ordered Hg0.5Zn0.5NiF4 (space group Cmmm) | r2SCAN+U | quadrupole coupling size (Ni) 10.7 MHz | highest NQR line (Ni) 5.35 MHz
La5MgCo2 (space group Immm) | r²SCAN | quadrupole coupling size (Co) 19.6 MHz | highest NQR line (Co) 4.19 MHz
natisite-type Li2TiSiO5 | r²SCAN | quadrupole coupling size (Ti) 10.4 MHz | highest NQR line (Ti) 2.23 MHz | field gradient Vzz (Si) 0.28 ×10²¹ V/m² | field gradient's asymmetry (Si) 0.00
SrPdIn2Si (space group I4mm) | r²SCAN | quadrupole coupling size (Pd) 89.6 MHz | highest NQR line (Pd) 26.9 MHz | field gradient Vzz (In) 8.17 ×10²¹ V/m² | field gradient's asymmetry (In) 0.70 | quadrupole coupling size (In) 153 MHz | highest NQR line (In) 24.4 MHz
Ba2CaUO6 (space group C2/m) | r²SCAN | quadrupole coupling size (Ca) 0.739 MHz | highest NQR line (Ca) 0.157 MHz | field gradient Vzz (U) -10.9 ×10²¹ V/m² | field gradient's asymmetry (U) 0.64
NiCrTe4 (space group P2/m) | r2SCAN+rVV10 | quadrupole coupling size (Cr) 3.33 MHz | highest NQR line (Cr) 1.69 MHz
LaTaRu (space group P4/nmm) | r²SCAN | quadrupole coupling size (Ta) 1504 MHz | highest NQR line (Ta) 322 MHz | field gradient Vzz (Ru) 2.35 ×10²¹ V/m² | field gradient's asymmetry (Ru) 0.00 | quadrupole coupling size (Ru) 26.1 MHz | highest NQR line (Ru) 7.84 MHz
ScPd8Ga2 (space group C2/m) | r²SCAN | quadrupole coupling size (Ga) 15.1 MHz | highest NQR line (Ga) 8.46 MHz
Mg30CoCrO32 (space group P4/mmm) | r2SCAN+U | quadrupole coupling size (Cr) 3.85 MHz | highest NQR line (Cr) 1.92 MHz
BaIr2GaSi (space group P4/nmm) | r²SCAN | quadrupole coupling size (Ga) 0.559 MHz | highest NQR line (Ga) 0.280 MHz | field gradient Vzz (Si) -1.08 ×10²¹ V/m² | field gradient's asymmetry (Si) 0.00
BaTm2CoO5 (space group Pnma) | r2SCAN+U | quadrupole coupling size (Co) 103 MHz | highest NQR line (Co) 21.4 MHz
LaNiAl3 (space group Pnma) | r²SCAN | quadrupole coupling size (Ni) 8.54 MHz | highest NQR line (Ni) 4.28 MHz
Sr2PdCu3Sb4 (space group P-4m2) | r²SCAN | quadrupole coupling size (Pd) 10.3 MHz | highest NQR line (Pd) 3.10 MHz
TiNbZn6 (space group P4/mmm) | r²SCAN | quadrupole coupling size (Nb) 4.66 MHz | highest NQR line (Nb) 0.777 MHz
KNpCl6 (space group R-3) | r2SCAN+rVV10 | quadrupole coupling size (Cl) 12.1 MHz | highest NQR line (Cl) 6.35 MHz
MgRu2Ge (space group Cmcm) | r²SCAN | quadrupole coupling size (Ru) 18.4 MHz | highest NQR line (Ru) 5.14 MHz | field gradient Vzz (Ge) 9.10 ×10²¹ V/m² | field gradient's asymmetry (Ge) 0.91 | quadrupole coupling size (Ge) 43.1 MHz | highest NQR line (Ge) 6.68 MHz
La2NiSb2 (space group P63/mmc) | r2SCAN+rVV10 | quadrupole coupling size (Ni) 14.7 MHz | highest NQR line (Ni) 7.33 MHz
C14H18F4I2N2S2 (space group P-1) | r2SCAN+rVV10 | quadrupole coupling size (S) 43.8 MHz | highest NQR line (S) 23.1 MHz | field gradient Vzz (I) 130 ×10²¹ V/m² | field gradient's asymmetry (I) 0.11 | quadrupole coupling size (I) 2168 MHz | highest NQR line (I) 649 MHz
RbZn2(BO3)Br2 (space group R32) | r²SCAN | quadrupole coupling size (Br) 155 MHz | highest NQR line (Br) 77.7 MHz
BiCuTeO6 (space group P42nm) | r2SCAN+U | quadrupole coupling size (Cu) 145 MHz | highest NQR line (Cu) 72.6 MHz | field gradient Vzz (Te) 4.53 ×10²¹ V/m² | field gradient's asymmetry (Te) 0.87
RbNbI6 (space group C2/c) | r2SCAN+rVV10 | quadrupole coupling size (Nb) 7.75 MHz | highest NQR line (Nb) 1.19 MHz
SrCuGa2Si (space group Imm2) | r²SCAN | quadrupole coupling size (Cu) 14.8 MHz | highest NQR line (Cu) 7.70 MHz | field gradient Vzz (Si) -1.95 ×10²¹ V/m² | field gradient's asymmetry (Si) 0.08
Ag2ZnAl (space group P2/m) | r²SCAN | quadrupole coupling size (Al) 3.74 MHz | highest NQR line (Al) 1.09 MHz
ordered CaNi2Sn1.5Ge0.5 (space group P-4m2) | r²SCAN | quadrupole coupling size (Ge) 33.8 MHz | highest NQR line (Ge) 5.63 MHz